InGa5P4As2 (C222, no. 21), Zn on the Ga site (Zn(Ga)) (site 1 of 3), site fraction 1/10; MACE-MPA-0+D3(BJ) (machine-learned potential); substitution energy: 0.38 eV